Q: What does DFT (r2SCAN) give for a slab cut parallel to the (110) plane of Mg1 Ti1 Zn2 (approx. thickness 9 Å, Al instead of the outermost Mg)?
A: The density of states N(E) averaged over approximately EF ± 0.2 eV is 0.563 states/eV per atom.

Task: estimate the WC result for Co1 Ge1 Si1 Ti1 (Pmn21).
Answer: density of states N(E) averaged over approximately EF ± 0.2 eV 0.550 states/eV per atom

Q: What does DFT (PBEsol) give for a slab cut parallel to the (11-20) plane of Ga1 Ni2 Y1 (≈12-Å-thick layer with the outermost Ga substituted by Al, indices in the ordered crystal's lattice basis)?
A: The density of states N(E) averaged over approximately EF ± 0.2 eV is 0.708 states/eV per atom.

Q: What does DFT (PBEsol) give for a (010) slab of Mo3 Nb2 Ta1 (Amm2) (film thickness 9.6 Å)?
A: The density of states N(E) averaged over approximately EF ± 0.2 eV is 1.093 states/eV per atom.

Q: What does DFT (r2SCAN) give for a (11-20) slab of C1 N3 Nb2 Zr2 (R3m) (film thickness 7.9 Å)?
A: The density of states N(E) averaged over approximately EF ± 0.2 eV is 0.384 states/eV per atom.

Q: What does PBEsol+D3(BJ) give for Ca4 Mg1 (I4/m)?
A: The density of states N(E) averaged over approximately EF ± 0.2 eV is 1.196 states/eV per atom.

Q: What does r²SCAN+SOC give for BaAg2In2 (P4/nmm)?
A: The density of states N(E) averaged over approximately EF ± 0.2 eV is 0.626 states/eV per atom.

Q: What does hybrid DFT (HSE06) give for a (110) slab of Al1 Ga4 La1 (Cmcm) (film thickness 12.9 Å) (remark: doubtful)?
A: The density of states N(E) averaged over approximately EF ± 0.2 eV is 0.295 states/eV per atom.

Task: estimate the HSE06+D3(BJ) result for a sheet of ScHfTe4 (P2/m) (1 layer).
Answer: density of states N(E) averaged over approximately EF ± 0.2 eV 0.241 states/eV per atom

Task: estimate the optB88-vdW result for a (010) slab of Bi1 Fe1 Sc4 (C2/c) (film thickness 12.4 Å).
Answer: density of states N(E) averaged over approximately EF ± 0.2 eV 1.079 states/eV per atom

Task: estimate the r²SCAN+SOC result for a (110) slab of Nb4 Ta5 Zr1 (P4/mmm) (film thickness 9.3 Å).
Answer: density of states N(E) averaged over approximately EF ± 0.2 eV 1.299 states/eV per atom

Task: estimate the DFT (LDA) result for the (110) surface of L10 CoNi (P4/mmm) (8.6 Å film).
Answer: density of states N(E) averaged over approximately EF ± 0.2 eV 1.411 states/eV per atom, spin polarisation of the electronic states near the Fermi level -77.03 % and maximum atom-resolved spin moment 1.807 μB

Task: estimate the r²SCAN+rVV10 result for a (010) slab of Fe1 Pd1 Sb4 (P21/c) (film thickness 6.4 Å) (remark: doubtful: the cells may differ in a second way, such as a distortion that only some of them made, so their differences needn't come from the stated change).
Answer: density of states N(E) averaged over approximately EF ± 0.2 eV 0.412 states/eV per atom

Q: What does DFT (r2SCAN) give for a (100) slab of Ga3 La1 Pt1 (I4mm) (film thickness 8.7 Å)?
A: The density of states N(E) averaged over approximately EF ± 0.2 eV is 0.551 states/eV per atom.

Q: What does DFT (PBEsol) give for the (001) surface of Ti3Rh (Cmcm) (4.4 Å film)?
A: The density of states N(E) averaged over approximately EF ± 0.2 eV is 1.526 states/eV per atom.

Task: estimate the DFT (r2SCAN) result for a (100) film of BaPdSn3 (about 10 Å thick, with Pt for the outermost Pd) (remark: doubtful).
Answer: density of states N(E) averaged over approximately EF ± 0.2 eV 0.427 states/eV per atom

Q: What does DFT (r2SCAN) give for the (11-20) surface of HfTe (P-6m2) (11.1 Å film)?
A: The density of states N(E) averaged over approximately EF ± 0.2 eV is 0.357 states/eV per atom.

Task: estimate the DFT (LDA) result for a slab cut parallel to the (001) plane of Au2 Ga5 (≈10-Å-thick layer with the outermost Au substituted by Cu, indices in the ordered crystal's lattice basis) (remark: doubtful).
Answer: density of states N(E) averaged over approximately EF ± 0.2 eV 0.288 states/eV per atom

Task: estimate the DFT (r2SCAN) result for a (110) slab of Al4 Ca1 Pt1 (Cmcm) (film thickness 8.1 Å).
Answer: density of states N(E) averaged over approximately EF ± 0.2 eV 0.415 states/eV per atom

Q: What does hybrid DFT (HSE06) give for a (10-10) slab of Ti2C (dititanium carbide) (P-3m1) (film thickness 10.5 Å)?
A: The density of states N(E) averaged over approximately EF ± 0.2 eV is 0.726 states/eV per atom.

Task: estimate the hybrid DFT (HSE06) result for a slab cut parallel to the (0001) plane of Co1 Rh2 (approx. thickness: 13 Å, orientation: {111} (parent cubic basis), substitution: Ag for outermost Rh).
Answer: density of states N(E) averaged over approximately EF ± 0.2 eV 0.526 states/eV per atom, spin polarisation of the electronic states near the Fermi level -44.63 % and maximum atom-resolved spin moment 2.198 μB

Q: What does OFR2 give for a (100) slab of Mg1 Ni2 P2 (I4/mmm) (film thickness 7.6 Å)?
A: The density of states N(E) averaged over approximately EF ± 0.2 eV is 0.470 states/eV per atom.

Task: estimate the hybrid DFT (HSE06) result for a (110) slab of Sc3 Te4 (C2/m) (film thickness 3.9 Å).
Answer: density of states N(E) averaged over approximately EF ± 0.2 eV 0.598 states/eV per atom

Task: estimate the DFT (PBEsol) result for a (11-20) slab of Au1 Bi1 Sn2 (R3m) (film thickness 8.5 Å) (remark: doubtful).
Answer: density of states N(E) averaged over approximately EF ± 0.2 eV 0.629 states/eV per atom

Q: What does DFT (r2SCAN) give for Y4PtIn3 (P4/mmm)?
A: The density of states N(E) averaged over approximately EF ± 0.2 eV is 0.562 states/eV per atom.

Q: What does DFT (PBEsol) give for Au3 La1 Sr1 (Cmcm)?
A: The density of states N(E) averaged over approximately EF ± 0.2 eV is 0.524 states/eV per atom.

Task: estimate the HSE03+SOC result for a slab cut parallel to the (110) plane of La1 Mg8 (approx. thickness: 14 Å, orientation: {100} (parent cubic basis), substitution: Cd for outermost Mg).
Answer: density of states N(E) averaged over approximately EF ± 0.2 eV 0.467 states/eV per atom

Task: estimate the HSE12s+SOC result for Cu2 Nb1 (P6/mmm).
Answer: density of states N(E) averaged over approximately EF ± 0.2 eV 0.225 states/eV per atom and mean Fermi velocity ⟨vF⟩ 6.262 10⁵ m/s

Q: What does DFT (PBEsol) give for a (100) slab of Fe1 P1 Pd1 (P4/nmm) (film thickness 10.8 Å)?
A: The density of states N(E) averaged over approximately EF ± 0.2 eV is 0.841 states/eV per atom, the spin polarisation of the electronic states near the Fermi level is -19.90 % and the maximum atom-resolved spin moment is 1.679 μB.

Task: estimate the DFT (r2SCAN) result for a (001) slab of Fe1 Ni6 Pd2 (C2/m) (film thickness 10.8 Å).
Answer: density of states N(E) averaged over approximately EF ± 0.2 eV 0.977 states/eV per atom, spin polarisation of the electronic states near the Fermi level -68.69 % and maximum atom-resolved spin moment 3.272 μB

Q: What does DFT (PBEsol) give for LaAu2Zn2 (I4/mmm)?
A: The density of states N(E) averaged over approximately EF ± 0.2 eV is 0.564 states/eV per atom.

Q: What does r²SCAN+SOC give for a (001) slab of Ga2 Sr5 (C2/c) (film thickness 12.1 Å)?
A: The density of states N(E) averaged over approximately EF ± 0.2 eV is 1.089 states/eV per atom.